Within rev-vdW-DF2, Ge8SSe7 (Cm, #8) (+2.4% biaxial strain in (001), no Poisson relaxation) (remark: doubtful) is found to have a directionally averaged hole effective mass (harmonic mean) of 0.466 mₑ.
ZnVO3 (Cmcm, #63) was studied in r2SCAN meta-GGA, where its E_f equals -2.26 eV atom⁻¹.